{"formula": "germanium monotelluride", "sg": "No. 160", "case": "polar rhombohedral structure, in biaxial tension in (11-20), equal strains in the plane, free along its normal", "xc": "DFT-PBEsol", "remark": "not checked against measurements; in r2SCAN an instability sets in before the peak", "theoretical biaxial strength at the first true-stress peak [GPa]": 5.12, "engineering strain at the ideal biaxial strength [%]": 14}
{"formula": "tungsten monocarbide", "sg": "No. 187", "case": "WC structure, (10-10) biaxial tension, equal in-plane strains, zero out-of-plane normal stress", "xc": "DFT-PBEsol", "remark": "not checked against measurements; in r2SCAN an instability sets in before the peak", "theoretical biaxial strength at the first true-stress peak [GPa]": 70.6, "engineering strain at the ideal biaxial strength [%]": 16}
{"formula": "zinc(II) oxide", "sg": "No. 186", "case": "wurtzite, equibiaxial tensile strain in the (10-10) plane, out-of-plane stress relaxed", "xc": "DFT (r2SCAN)", "remark": "not checked against measurements; in r2SCAN an instability sets in before the peak", "theoretical biaxial strength at the first true-stress peak [GPa]": 22.3, "engineering strain at the ideal biaxial strength [%]": 14, "ideal strength normalized by the biaxial modulus": 0.117}